CH$_3$CHC(ads) on Rh(211) by rev-vdW-DF2 (remark: this method missed its lab check) => E$_f$ (vs. CH$_4$(g), H$_2$(g)) 1.91 eV
Cl_O in a-In$_2$O$_3$, O site, pre-defect bonds to In of 2.04/2.05/2.10 Å, E$_F$ = E$_C$, vs. ½Cl$_2$ and ½O$_2$ by HISS (remark: a learned potential made the glass; not checked against measurements; one site in one model; may include the glass's own relaxation; includes a lasting rearrangement of the glass) => defect formation energy E^f[X^q] for q = +1 1.58 eV
self-trapped holes (a peroxide at charge +2) in amorphous In-Ga-Zn oxide (In:Ga:Zn = 3:1:2), on atoms within a few Å of an O site at the top of the valence band, originally bonded to Zn at 1.97 Å, Zn at 1.99 Å, In at 2.09 Å, Zn at 2.17 Å, Fermi level at the conduction band minimum, against the perfect film by r²SCAN (remark: a learned potential made the glass; not checked against measurements, and a related check on crystals missed; one site in one model; the holes would rather be in the valence band) => defect formation energy E^f[X^q] for q = +2 2.59 eV
Zn(C2H5) adsorbed on Mo(110) by r2SCAN+rVV10//rev-vdW-DF2 (remark: the same calculation in rev-vdW-DF2 missed its lab check) => formation energy relative to Zn(s), CH$_4$(g) and H$_2$(g) 0.98 eV
CF adsorbed on Cu(111) by RPBE//rev-vdW-DF2 (remark: the same calculation in rev-vdW-DF2 missed its lab check) => formation energy referenced to gas-phase CH$_4$, HF and H$_2$ 3.53 eV
substitutional fluorine impurity (F_O) in an amorphous oxide of In and Zn in the atomic ratio 1:3, fourfold O site in the pristine host with Zn at 2.02 Å and In at 2.11, 2.11 and 2.45 Å, E$_F$ = E$_C$, ½F$_2$ and ½O$_2$ as references by HISS (remark: a learned potential made the glass; not checked against measurements; one site in one model) => defect formation energy E^f[X^q] for q = +1 -0.95 eV
Ni(iPr-dad) adsorbed on Al/Ni-terminated NiAl(110), iPr-dad: 1,4-diisopropyl-1,4-diazabutadiene by r2SCAN+rVV10//rev-vdW-DF2 (remark: the same calculation in rev-vdW-DF2 missed its lab check) => formation energy w.r.t. Ni(s) + CH$_4$(g) + NH$_3$(g) + H$_2$(g) 7.89 eV
BN adsorbed on the Si-terminated (112) surface of tetragonal WSi$_2$ by optB88-vdW//rev-vdW-DF2 (remark: the same calculation in rev-vdW-DF2 missed its lab check; the surface itself rearranges) => formation energy referenced to gas-phase BH$_3$, NH$_3$ and H$_2$ -0.59 eV
interstitial O in amorphous In-Ga oxide (In:Ga = 1:5), at a site where it rests at charge 0 as a peroxide ion, with O bonded to Ga at 1.97 Å, Ga at 2.01 Å, and O bonded to Ga at 1.95 Å, In at 2.23 Å, Fermi level at the conduction band minimum, against ½O2 by HSE06 (relaxed in HSE06) (remark: a learned potential made the glass; not checked against measurements, and a related check on crystals missed; one site in one model) => defect formation energy E^f[X^q] for q = 0 0.90 eV, defect formation energy E^f[X^q] for q = -1 0.34 eV, defect formation energy E^f[X^q] for q = -2 -1.29 eV
SiC adsorbate on the Co/Si-terminated CoSi(100) facet by RPBE//rev-vdW-DF2 (remark: the same calculation in rev-vdW-DF2 missed its lab check) => formation energy referenced to gas-phase CH$_4$, SiH$_4$ and H$_2$ 2.34 eV
SiClCH3 adsorbed on Si-terminated Mo3Si(110) by r2SCAN+rVV10//rev-vdW-DF2 (remark: the same calculation in rev-vdW-DF2 missed its lab check) => ΔE$_f$ [CH$_4$(g)/SiH$_4$(g)/HCl(g)/H$_2$(g) reference] -1.58 eV
substitutional F at the O site in a-InGaZnO with In:Ga:Zn = 1:2:1, O site coordinated by one Ga (1.88 Å), two Zn (2.03, 2.12 Å) and one In (2.32 Å) in the pristine host, Fermi level at CBM, relative to ½F$_2$ and ½O$_2$ by DD-PBE0 (remark: a learned potential made the glass; not checked against measurements; one site in one model; includes a lasting rearrangement of the glass) => defect formation energy E^f[X^q] for q = +1 -0.21 eV, defect formation energy E^f[X^q] for q = -1 -0.11 eV
O interstitial in amorphous In-Ga-Zn-O (In:Ga:Zn = 1:3:6), at a site where it rests at charge 0 as a peroxide ion, with O bonded to Ga at 1.92 Å, Zn at 2.02 Å, and O bonded to Zn at 2.05 Å, Zn at 2.06 Å, In at 2.65 Å, Fermi level at the conduction band minimum, against ½O2 by r²SCAN (remark: a learned potential made the glass; not checked against measurements, and a related check on crystals missed; one site in one model) => defect formation energy E^f[X^q] for q = 0 0.99 eV, defect formation energy E^f[X^q] for q = -2 -0.83 eV
CH$_3$CO(ads) on Ni(111) by optB88-vdW//rev-vdW-DF2 (remark: the same calculation in rev-vdW-DF2 missed its lab check) => formation energy referenced to gas-phase CH$_4$, H$_2$O and H$_2$ 1.65 eV
SiF$_2$N(CH$_3$)$_2$ adsorbed on the Si-terminated NiSi$_2$(111) surface by RPBE//rev-vdW-DF2 (remark: the same calculation in rev-vdW-DF2 missed its lab check) => formation energy w.r.t. CH$_4$(g), NH$_3$(g), SiH$_4$(g), HF(g) and H$_2$(g) -0.20 eV
adsorbed RuO(OH) on the Ru/Si-terminated (110) surface of CsCl-type RuSi by rev-vdW-DF2 (remark: this method missed its lab check) => formation energy relative to Ru(s), H$_2$O(g) and H$_2$(g) 1.16 eV